{"formula": "h-BN", "sg": "P63/mmc", "case": "O on N's site next to interstitial H, at the measured lattice, charge +1, spin 1/2, about Cs symmetry", "xc": "HSE", "integrated spin density summed over all B sites [electrons]": 0.10, "integrated spin density summed over all H sites [electrons]": 0.34, "integrated spin density summed over all N sites [electrons]": 0.51, "integrated spin density summed over all O sites [electrons]": 0.04}